Computed values

Crystal & Space group & Theory & Volume per atom [A^3/atom] \\
\hline
Li2FeInP4O14 & P1 & r²SCAN+U & 12.2 \\
MgGeSe3 & P2_1/m & r²SCAN+rVV10 & 26.0 \\
RhSbS3 & Pnma & DFT (r2SCAN) & 20.1 \\
ZnPt4Gd2Si3 & P-4m2 & DFT (r2SCAN) & 17.6 \\
Al3PtRu2 & P4/mmm & DFT (r2SCAN) & 13.5 \\
Ba3H2As4O14 & C2/c & DFT (r2SCAN) & 15.1 \\
Sn6Rh4Ba & I-42m & DFT (r2SCAN) & 22.1 \\
In5Ag2Ca & Immm & DFT (r2SCAN) & 24.4 \\
NiSrSi & Pnma & DFT (r2SCAN) & 22.0 \\
Bi2InPd5 & I4/mmm & DFT (r2SCAN) & 18.6 \\
InZn28 & I-43m & DFT (r2SCAN) & 14.9 \\
Cu2YSrBaTlO7 & Pm & DFT (r2SCAN) & 13.8 \\